DFT results

compound, space group, system, theory, remark, work function [eV]
titanium rhodium antimonide (Ti₅RhSb₂), "I4/mcm, no. 140", "(101) slab, 11.5 Å thick film", DFT-HSE06, -, 3.77
intermetallic La₂Pt₃PdSn₂(112̄0) slab, "P3m1, no. 156", 11.5 Å thick film, AM05, -, 3.36
CdSn4Se5, I4/mmm, "(110) surface, 11.8 Å film", DFT-PBEsol, doubtful, 3.97
hafnium titanium molybdenum nitride (Hf₂TiMoN₂), "Amm2, no. 38", "(010) slab, 7.5 Å thick film", r²SCAN+D3(BJ)-ATM+SOC, -, 3.80
Hf4TaN4, I4/m, "(001) surface, 4.5 Å film", SCAN+rVV10, -, 3.05
intermetallic RuCuAl₄(100) slab, "P4/nbm, no. 125", 11.9 Å thick film, DFT-PBEsol, -, 4.29
titanium niobium carbide (TiNb₄C₄), "I4/m, no. 87", "(001) slab, 6.7 Å thick film", DFT (LDA), -, 3.95
HfRuSb, F-43m, "(110) surface, 13.2 Å film", DFT-r2SCAN, -, 4.03
intermetallic VMnAl₂(110) slab, "F4̄3m, no. 216", 16.6 Å thick film, DFT-r2SCAN, doubtful, 4.48
intermetallic Ir₄Rh₄Ni, -, "(110) thin film, slab thickness of about 11 Å, indexed in the ordered cell, Ir atoms nearest the surface replaced with Pt", DFT-r2SCAN, -, 5.24
intermetallic YSc₈(110) slab, "I4/mmm, no. 139", 13.8 Å thick film, DFT-HSE06, -, 2.79
barium rhodium silicide (BaRh₂Si₂), "P2₁/c, no. 14", "(010) slab, 6.6 Å thick film", DFT-PBEsol, -, 3.59
LaPt, Fm-3m, "(110) surface, 4.2 Å film", DFT-HSE06, -, 3.19
niobium gold selenide (NbAuSe₂), "P6₃/mmc, no. 194", "(112̄0) slab, 8.5 Å thick film", vdW-DF3-opt2, -, 4.66
hafnium iron germanide (HfFe₄Ge₂), "P4₂/mnm, no. 136", "(100) slab, 6.9 Å thick film", DFT-r2SCAN, -, 4.55
intermetallic SrZn₂Al₅(010) slab, "Immm, no. 71", 7.3 Å thick film, DFT-HSE06, -, 3.89
Hf2ZnSi, P21/m, "(100) surface, 9.9 Å film", DFT-r2SCAN, -, 4.41
YCu2As2, P-3m1, "(11-20) surface, 8.1 Å film", DFT-HSE06, -, 4.57
Sc6As5Se, C2/m, "(010) surface, 11.5 Å film", DFT (LDA), -, 3.99
intermetallic Ni₂AgAl₃(112̄0) slab, "P3m1, no. 156", 8.3 Å thick film, DFT-r2SCAN, -, 4.28
Pd₅NiGeSi₂(010) slab, "Amm2, no. 38", 5.6 Å thick film, DFT-PBEsol, -, 4.78
niobium gallium carbide (Nb₃Ga₂C), "P4₁32, no. 213", "(001) slab, 8.8 Å thick film", SOGGA, -, 3.88
intermetallic Ba₂Au₃(112̄0) slab, "R3̄m, no. 166", 11.9 Å thick film, r²SCAN+SOC, -, 2.78
intermetallic Ti₂Pd₂Ag(100) slab, "P4/mbm, no. 127", 11.1 Å thick film, DFT-r2SCAN, -, 3.88
intermetallic W₅Mo₄, -, "(100) thin film, thickness ~9 Å, Co replacing the outermost W atoms", DFT-r2SCAN, -, 4.24
RhCo3Ni2, P3m1, "(11-20) surface, 3.8 Å film", DFT-PBEsol, -, 4.60
intermetallic Mg₆In₂Ga(101̄0) slab, "P6̄2m, no. 189", 13.9 Å thick film, DFT-HSE06, -, 3.93
intermetallic BaGa(112̄0) slab, "P6₃/mmc, no. 194", 11.2 Å thick film, DFT-PBEsol, -, 2.66
Fe3Ga2, R-3m, "(10-11) surface, 16.7 Å film", DFT-r2SCAN, -, 4.42
intermetallic Pd₂Al(100) slab, "Pnma, no. 62", 8.1 Å thick film, DFT-r2SCAN, -, 4.29
intermetallic Nb₅Al(010) slab, "Cmmm, no. 65", 6.8 Å thick film, rev-vdW-DF2, -, 4.99
intermetallic Ta₂Ni₃Zn(101̄0) slab, "P6₃/mmc, no. 194", 8.4 Å thick film, DFT-PBEsol, -, 4.46